Calculated properties

PBE0-D3(BJ)//ωB97X-D3(BJ) predicts that gaseous Te(OH)(OiPr) (name: hydroxo(isopropoxo)tellurium) (remark: not checked against measurements) has an ionization energy without geometry relaxation of 8.18 eV, an AIE of 7.81 eV, an adiabatic electron affinity (EA_a) of 1.16 eV and an anion vertical detachment energy of 2.63 eV.

GGA-PBEsol gives Gd-doped wurtzite AlN with Gd on 8.33% of cation sites ((0001) film, +2% biaxial strain, Al44Gd4N48 SQS cell, homogeneous polarization switching via the h-BN-like structure) a Ps = ΔP/2 along the c axis of 115.9 μC cm⁻².

r2SCAN+rVV10 gives the reaction Si-O + H2O → Si-OH + H-O of one molecule with one Si-O bond in Si27C18O45H54 model of organosilicate glass (SiCOH) with a methyl-to-silicon ratio of 2:3 (a single typical 1.63 Å bond between the attacked Si (bound to 3 O, 1 C) and the leaving O (bound to 2 Si, bond angle 145°)) (remark: barely checked against measurements; the glass is a bond-switching model; probably about 0.2 eV too low, to judge by coupled cluster on molecules) a TS energy (relative to the isolated molecule and bare glass) of 1.36 eV and a transition-state energy above the molecule's lowest state beside the bond of 1.86 eV.

PBEsol on r2SCAN geometries gives Mo substituted at the Ta position in non-crystalline Ta50Si20N30 (avg. over sites) (remark: not checked against measurements; a learned potential made the glass; sites were chosen for an easy hop of the host's atom) a binding energy to a neighboring Ta vacancy (positive = attractive) of -0.18 eV.

HSE06 hybrid DFT predicts that C on O's site in a stack of monoclinic HfO2(001) between TaC(001) electrodes (at interface 1, 1.3 Å away from the last atomic plane of the electrode, bonded to 2×Hf and 1×Ta, 7.5×10¹³ cm⁻²) (remark: one site in one model; the defect moves or rebonds away from this site; not checked against measurements) has a formation energy at the electrode Fermi level, referenced to graphite and molecular O2 of 5.50 eV.

PBEsol + non-self-consistent spin-orbit coupling on rescaled r2SCAN geometries gives a free-standing (0001) nanofilm (thickness 4.97 nm) of WC (#187) (thickness 35 atomic layers, two W-terminated surfaces, T = 300 K, I ∥ [11-20]) (remark: not checked against measurements) a ballistic conductance per unit width G/W of 20.3 G₀/nm, a ballistic electrical conductance divided by cross-section area of 0.319 ×10¹⁵ S/m², a per-area ballistic conductance ratio (G/A)/(G/A)_bulk of 1.07 and an electrical conductivity normalized to the bulk value for the same constant relaxation time of 1.03.

harmonic transition-state theory on r2SCAN+rVV10//rev-vdW-DF2 predicts that the reaction Ru(C2H5)Cp(CO)2* → RuCp(CO)2* + C2H5* on Ru(0001) precovered with 10.1 H per nm² (surface cell area 1.59 nm²) (remark: the same calculation in rev-vdW-DF2 missed its lab check on clean surfaces' barriers; the search may have missed a lower arrangement of the layer; may be too fast, as any rise to the separated fragments isn't counted) has a lg(k_fwd/s⁻¹) at 200 °C of 8.2, a lg(k_fwd/s⁻¹) at 300 °C of 9.1, a lg(k_fwd/s⁻¹) at 400 °C of 9.7 and a log10 of the reactive sticking coefficient at 300 °C, neglecting site blocking by the layer of 0.0.

rev-vdW-DF2 on r2SCAN+rVV10 geometries gives the reaction P=O + HF → P(F)-OH of one molecule with one P=O bond in B- and P-doped silica glass with B:P:Si = 3:2:14 (simulated as Si28B6P4O75) (at one 1.46 Å bond picked for a low transition state and for a low product, with the attacked P bonded to 4 O, and the double bond's O to 1 P) (remark: not checked against measurements; the glass is a bond-switching model) an energy of the pre-reaction complex relative to the gas-phase molecule and the bare glass of -0.33 eV.

rev-vdW-DF2 predicts that the elementary step CH3CHCH* → CH3CCH* + H* at the Al/Ir-terminated (110) surface of IrAl (remark: this method missed its lab check) has an activation barrier relative to the adsorbed reactant of 0.49 eV.

r2SCAN meta-GGA predicts that IrO2 (P42/mnm) (rutile-type structure) has a lattice parameter a of 4.488 angstrom and a c-axis length of 3.161 angstrom. Experimentally, it has a = 4.49, c = 3.14 Å (rutile).

GGA-PBEsol gives S solute atom at the Σ3 (112) symmetric tilt grain boundary about [1-10] in fcc Cu (area per solute atom of 0.63 nm²) (remark: only its sign in r2SCAN was checked against measurements) a Rice-Wang ΔW_sep per solute, no solute migration to a better surface site after cleavage (< 0 embrittling) of -1.63 eV.

harmonic transition-state theory on RPBE//rev-vdW-DF2 gives the reaction Ti(CH3)2Cp2* → Ti(cyclo[CCHCHCHCH])(CH3)2(Cp)* + H* on Si-terminated C49-TiSi2(021) (axes a < c < b) (remark: the barrier may be far too high, as the path may not begin at the reactant's lowest pose) a lg(k_fwd/s⁻¹) at 200 °C of -4.2, a lg(k_fwd/s⁻¹) at 300 °C of -1.1, a lg(k_fwd/s⁻¹) at 400 °C of 1.2, a log10(k_rev/s⁻¹) at 300 °C, per site at unit coverages of -0.2 and a common logarithm of the reaction probability per molecule striking the surface from the gas at 300 °C of -19.8.